When monoclinic MgB2SeS3 (Cm) (biaxially strained by +0.75% in the (100) plane) is calculated with PET-OMat-S+D3(BJ) (machine-learned potential), the lowest optical phonon at the zone centre (negative if imaginary) is 87.53 cm⁻¹.